According to PBEsol, Al3 Cu1 Ga1 In1 Se8 in R3m, No. 160 has an elastic modulus C44 of 23.32 GPa, a VRH Poisson's ratio of 0.328, a vL (polycrystal) of 4.570 km s⁻¹, a S-wave velocity of the polycrystalline material of 2.314 km s⁻¹ and a ΘD (elastic) of 277.0 K.
At the PBEsol level, Cd3 Hg4 Se2 Te5 in R3m, No. 160 shows an elastic modulus C44 of 12.18 GPa, a VRH Poisson's ratio of 0.356, a vL (polycrystal) of 2.975 km s⁻¹, a S-wave velocity of the polycrystalline material of 1.405 km s⁻¹ and a ΘD (elastic) of 147.3 K.
At the PET-OMat-S (machine-learned potential) level, Mg1 Rh1 Zr1 in P4/nmm, No. 129 shows an elastic modulus C44 of 65.25 GPa, a VRH Poisson's ratio of 0.247, a vL (polycrystal) of 4.781 km s⁻¹, a S-wave velocity of the polycrystalline material of 2.772 km s⁻¹ and a ΘD (elastic) of 346.9 K.
According to PET-OMat-S (machine-learned potential), C2 N3 Nb5 in P6̄m2, No. 187 has an elastic modulus C44 of 155.2 GPa, a VRH Poisson's ratio of 0.246, a vL (polycrystal) of 8.293 km s⁻¹, a S-wave velocity of the polycrystalline material of 4.814 km s⁻¹ and a ΘD (elastic) of 707.1 K.
At the SevenNet-0 (machine-learned potential) level, YCuOTe in P4/nmm shows an elastic modulus C44 of 12.50 GPa, a VRH Poisson's ratio of 0.371, a vL (polycrystal) of 4.142 km s⁻¹, a S-wave velocity of the polycrystalline material of 1.877 km s⁻¹ and a ΘD (elastic) of 236.2 K.
According to rigid-ion Morse (force field), Zn2SiO4 in P-3m1 has an elastic modulus C44 of 71.65 GPa, a VRH Poisson's ratio of 0.307, a vL (polycrystal) of 6.205 km s⁻¹, a S-wave velocity of the polycrystalline material of 3.273 km s⁻¹ and a ΘD (elastic) of 499.3 K. Measurements on Zn2SiO4 (willemite, R-3) find a Debye temperature of 815 K (298 K, calorimetric, effective value from heat capacity at room temperature).
According to PET-OMat-S (machine-learned potential), Na3 P2 Sb1 Sr3 in P6̄2m, No. 189 has an elastic modulus C44 of 27.18 GPa, a VRH Poisson's ratio of 0.197, a vL (polycrystal) of 4.457 km s⁻¹, a S-wave velocity of the polycrystalline material of 2.739 km s⁻¹ and a ΘD (elastic) of 297.4 K.
At the PBEsol level, Ag1 La1 Mg1 Na1 in F4̄3m, No. 216 shows an elastic modulus C44 of 17.90 GPa, an intraband plasma frequency ωp (isotropic average) of 3.752 eV, a ρ0λ averaged over transport directions of 13.40 10⁻¹⁶ Ω m², a VRH Poisson's ratio of 0.372, a vL (polycrystal) of 3.215 km s⁻¹ and a S-wave velocity of the polycrystalline material of 1.449 km s⁻¹.
At the MACE-MPA-0+D3(BJ) (machine-learned potential) level, Cu2Bi2O2SSe in P4mm shows an elastic modulus C44 of 32.21 GPa and a VRH Poisson's ratio of 0.335.
According to PET-MAD-S 1.6 (machine-learned potential), MgAgI3 in R-3 has an elastic modulus C44 of 2.64 GPa, a VRH Poisson's ratio of 0.309, a vL (polycrystal) of 2.145 km s⁻¹, a S-wave velocity of the polycrystalline material of 1.127 km s⁻¹ and a ΘD (elastic) of 115.1 K.
According to PET-MAD-S 1.6 (machine-learned potential), Ag1 Al3 As2 Te2 in P4̄m2, No. 115 has an elastic modulus C44 of 27.35 GPa, a VRH Poisson's ratio of 0.308, a vL (polycrystal) of 4.354 km s⁻¹, a S-wave velocity of the polycrystalline material of 2.293 km s⁻¹ and a ΘD (elastic) of 255.6 K.
According to PET-MAD-S 1.6 (machine-learned potential), WNbCSn in P-6m2 has an elastic modulus C44 of 92.03 GPa, a VRH Poisson's ratio of 0.285, a vL (polycrystal) of 4.796 km s⁻¹, a S-wave velocity of the polycrystalline material of 2.627 km s⁻¹ and a ΘD (elastic) of 351.8 K.
According to PET-OMat-S (machine-learned potential), Ag1 Al4 La1 S8 in R3m, No. 160 has an elastic modulus C44 of 20.23 GPa, a VRH Poisson's ratio of 0.295, a vL (polycrystal) of 5.569 km s⁻¹, a S-wave velocity of the polycrystalline material of 3.001 km s⁻¹ and a ΘD (elastic) of 363.0 K.
According to PET-OMat-S (machine-learned potential), Ge2 Hf1 Ni2 Pd1 in P4mm, No. 99 has an elastic modulus C44 of 33.60 GPa, a VRH Poisson's ratio of 0.384, a vL (polycrystal) of 4.464 km s⁻¹, a S-wave velocity of the polycrystalline material of 1.938 km s⁻¹ and a ΘD (elastic) of 264.8 K.
At the r2SCAN level, calcite-type InBO₃ shows an elastic modulus C44 of 72.46 GPa, a highest zone-center phonon frequency of the computed cell of 1226 cm-1, a VRH Poisson's ratio of 0.307, a vL (polycrystal) of 7.112 km s⁻¹, a S-wave velocity of the polycrystalline material of 3.754 km s⁻¹ and a ΘD (elastic) of 570.0 K.
According to SevenNet-l3i5 (machine-learned potential), Cu1 In1 Ti2 in P4/mmm, No. 123 has an elastic modulus C44 of 58.66 GPa, a VRH Poisson's ratio of 0.350, a vL (polycrystal) of 4.802 km s⁻¹, a S-wave velocity of the polycrystalline material of 2.308 km s⁻¹ and a ΘD (elastic) of 301.9 K.
According to rigid-ion Morse (force field), Ni1 O4 Sr3 in R3̄c, No. 167 has an elastic modulus C44 of 33.39 GPa, a highest zone-center phonon frequency of the computed cell of 656.8 cm-1, a VRH Poisson's ratio of 0.291, a vL (polycrystal) of 4.918 km s⁻¹, a S-wave velocity of the polycrystalline material of 2.671 km s⁻¹ and a ΘD (elastic) of 351.6 K.
According to HSE03, Cd1 Hg1 La1 Sc1 in F4̄3m, No. 216 has an elastic modulus C44 of 31.19 GPa, a VRH Poisson's ratio of 0.323, a vL (polycrystal) of 3.449 km s⁻¹, a S-wave velocity of the polycrystalline material of 1.763 km s⁻¹ and a ΘD (elastic) of 197.6 K.
At the PET-OMat-S (machine-learned potential) level, Al2 Mn3 Nb1 in P4/mmm, No. 123 shows an elastic modulus C44 of 82.37 GPa, a VRH Poisson's ratio of 0.295, a vL (polycrystal) of 6.155 km s⁻¹, a S-wave velocity of the polycrystalline material of 3.317 km s⁻¹ and a ΘD (elastic) of 463.5 K.
According to MACE-MPA-0 (machine-learned potential), Li1 O4 Sc1 Zn2 in I4̄2m, No. 121 has an elastic modulus C44 of 54.37 GPa and a VRH Poisson's ratio of 0.328.
According to PET-OMat-S (machine-learned potential), Au3 V1 Y2 in R3̄m, No. 166 has an elastic modulus C44 of 25.15 GPa, a VRH Poisson's ratio of 0.348, a vL (polycrystal) of 3.346 km s⁻¹, a S-wave velocity of the polycrystalline material of 1.615 km s⁻¹ and a ΘD (elastic) of 196.6 K.
According to PBEsol, Cu2P in Fm-3m has an elastic modulus C44 of 61.68 GPa, an intraband plasma frequency ωp (isotropic average) of 7.059 eV, a ρ0λ averaged over transport directions of 8.136 10⁻¹⁶ Ω m², a VRH Poisson's ratio of 0.334, a vL (polycrystal) of 5.630 km s⁻¹ and a S-wave velocity of the polycrystalline material of 2.812 km s⁻¹.
At the MACE-MPA-0 (machine-learned potential) level, Ni8 Ru1 in I4/mmm, No. 139 shows an elastic modulus C44 of 133.8 GPa, a VRH Poisson's ratio of 0.303, a vL (polycrystal) of 6.099 km s⁻¹, a S-wave velocity of the polycrystalline material of 3.245 km s⁻¹ and a ΘD (elastic) of 480.7 K.
According to PET-MAD-S 1.6 (machine-learned potential), Sc4InC2S in P-6m2 has an elastic modulus C44 of 56.89 GPa, a VRH Poisson's ratio of 0.195, a vL (polycrystal) of 6.399 km s⁻¹, a S-wave velocity of the polycrystalline material of 3.939 km s⁻¹ and a ΘD (elastic) of 503.6 K.
At the MACE-MPA-0 (machine-learned potential) level, ordered CaCuAs₀.₅Sb₀.₅ in P6̄m2, No. 187 shows an elastic modulus C44 of 34.95 GPa, a VRH Poisson's ratio of 0.247, a vL (polycrystal) of 4.494 km s⁻¹, a S-wave velocity of the polycrystalline material of 2.607 km s⁻¹ and a ΘD (elastic) of 307.1 K.
According to PET-OMat-S (machine-learned potential), ZrZnGa2 in P4/mmm has an elastic modulus C44 of 51.77 GPa, a VRH Poisson's ratio of 0.263, a vL (polycrystal) of 4.856 km s⁻¹, a S-wave velocity of the polycrystalline material of 2.754 km s⁻¹ and a ΘD (elastic) of 354.9 K.
At the PET-OMAD-S (machine-learned potential) level, Ag2 Cu4 La1 in I4/mmm, No. 139 shows an elastic modulus C44 of 16.62 GPa, a VRH Poisson's ratio of 0.371, a vL (polycrystal) of 3.916 km s⁻¹, a S-wave velocity of the polycrystalline material of 1.776 km s⁻¹ and a ΘD (elastic) of 235.6 K.
According to HSE12, Mg1 Ti1 Zn2 in Fm3̄m, No. 225 has an elastic modulus C44 of 70.41 GPa, a VRH Poisson's ratio of 0.262, a vL (polycrystal) of 5.410 km s⁻¹, a S-wave velocity of the polycrystalline material of 3.071 km s⁻¹ and a ΘD (elastic) of 402.6 K.
At the PET-MAD-S 1.6 (machine-learned potential) level, As2 Ca1 Cs2 Mg1 in P4̄m2, No. 115 shows an elastic modulus C44 of 11.58 GPa, a VRH Poisson's ratio of 0.227, a vL (polycrystal) of 3.311 km s⁻¹, a S-wave velocity of the polycrystalline material of 1.967 km s⁻¹ and a ΘD (elastic) of 200.4 K.
At the SevenNet-l3i5 (machine-learned potential) level, C4 Si2 Ti5 W1 in P3m1, No. 156 shows an elastic modulus C44 of 107.6 GPa, a VRH Poisson's ratio of 0.296, a vL (polycrystal) of 7.461 km s⁻¹, a S-wave velocity of the polycrystalline material of 4.016 km s⁻¹ and a ΘD (elastic) of 581.4 K.
According to PET-OMat-S (machine-learned potential), Cu1 Mg4 Pt1 in I422, No. 97 has an elastic modulus C44 of 31.91 GPa and a VRH Poisson's ratio of 0.317.
At the PET-OMat-S (machine-learned potential) level, Nb2W2TiC5 in P3m1 shows an elastic modulus C44 of 74.00 GPa, a VRH Poisson's ratio of 0.307, a vL (polycrystal) of 6.833 km s⁻¹, a S-wave velocity of the polycrystalline material of 3.604 km s⁻¹ and a ΘD (elastic) of 538.8 K.